First-principles data

formula	symmetry	functional	H2O adsorption energy (r2SCAN) [eV]
FeCo4Ni7 (010)	P-1	DFT (r2SCAN)	-0.84